First-principles data

1. cubic nickel disilicide in Fm-3m, no. 225, free-standing 1.71 nm thick (110) film, 9 atomic layers: r2SCAN relaxed interlayer spacing d_1,2 (layers numbered from the top) 1.896 Å, relaxed interlayer spacing d_2,3 (layers numbered from the top) 1.911 Å, relaxed interlayer spacing d_3,4 (layers numbered from the top) 1.896 Å
2. cubic ruthenium aluminide in Pm-3m, no. 221, free-standing 1.05 nm thick (110) film, 5 atomic layers, with 7.9 H atoms/nm² adsorbed in an ordered layer on the top face: r2SCAN (remark: magnetic here, unlike the bulk, perhaps spuriously) relaxed interlayer spacing d_1,2 (layers numbered from the top) 2.117 Å, relaxed interlayer spacing d_2,3 (layers numbered from the top) 2.101 Å, relaxed interlayer spacing d_3,4 (layers numbered from the top) 2.098 Å
3. cubic cobalt aluminide in Pm-3m, no. 221, free-standing 0.73 nm thick (111) film, 9 atomic layers, both faces Al-terminated: PBEsol relaxed interlayer spacing d_1,2 (layers numbered from the top) 0.860 Å, relaxed interlayer spacing d_2,3 (layers numbered from the top) 0.666 Å, relaxed interlayer spacing d_3,4 (layers numbered from the top) 0.925 Å
4. hexagonal osmium in P63/mmc, no. 194, free-standing 4.1 nm thick (0001) film, 19 atomic layers: r2SCAN relaxed interlayer spacing d_1,2 (layers numbered from the top) 2.077 Å, relaxed interlayer spacing d_2,3 (layers numbered from the top) 2.159 Å, relaxed interlayer spacing d_3,4 (layers numbered from the top) 2.180 Å
5. cubic IrAl in Pm-3m, no. 221, free-standing 1.06 nm thick (110) film, 5 atomic layers, with 7.9 O atoms/nm² adsorbed in an ordered layer on the top face: r2SCAN relaxed interlayer spacing d_1,2 (layers numbered from the top) 2.220 Å, relaxed interlayer spacing d_2,3 (layers numbered from the top) 2.086 Å, relaxed interlayer spacing d_3,4 (layers numbered from the top) 2.116 Å
6. cubic cobalt in Fm-3m, no. 225, free-standing 1.8 nm thick (111) film, 9 atomic layers: PBEsol relaxed interlayer spacing d_1,2 (layers numbered from the top) 1.937 Å, relaxed interlayer spacing d_2,3 (layers numbered from the top) 2.035 Å, relaxed interlayer spacing d_3,4 (layers numbered from the top) 1.987 Å
7. cubic copper in Fm-3m, no. 225, free-standing 1.39 nm thick (110) film, 11 atomic layers: r2SCAN relaxed interlayer spacing d_1,2 (layers numbered from the top) 1.141 Å, relaxed interlayer spacing d_2,3 (layers numbered from the top) 1.311 Å, relaxed interlayer spacing d_3,4 (layers numbered from the top) 1.256 Å
8. cubic scandium trialuminide in Pm-3m, no. 221, free-standing 4.01 nm thick (111) film, 17 atomic layers: r2SCAN relaxed interlayer spacing d_1,2 (layers numbered from the top) 2.420 Å, relaxed interlayer spacing d_2,3 (layers numbered from the top) 2.383 Å, relaxed interlayer spacing d_3,4 (layers numbered from the top) 2.360 Å